Calculated properties

r2SCAN run on Au2Sc7Te2 [#44] (remark: the magnetic order is undecided) finished: maximum local magnetic moment = 0.14 μ_B, magnetisation μ0M = 0.06 T, abs(P(EF)) = 13 %, energy of the lowest non-ferromagnetic order relative to the ferromagnetic state = 2 meV per magnetic atom
r²SCAN+U run on Ti7MnSi8O28 [#1] finished: maximum local magnetic moment = 4.22 μ_B, magnetisation μ0M = 0.00 T, energy of the lowest non-ferromagnetic order relative to the ferromagnetic state = -2 meV per magnetic atom
r2SCAN run on IrCoLa2O6 [#14] finished: maximum local magnetic moment = 2.61 μ_B, magnetisation μ0M = 0.37 T, abs(P(EF)) = 100 %, energy of the lowest non-ferromagnetic order relative to the ferromagnetic state = 6 meV per magnetic atom
r²SCAN+rVV10 run on CoTe [F-43m] finished: maximum local magnetic moment = 2.17 μ_B, magnetisation μ0M = 0.00 T, energy of the lowest non-ferromagnetic order relative to the ferromagnetic state = -194.5 meV per magnetic atom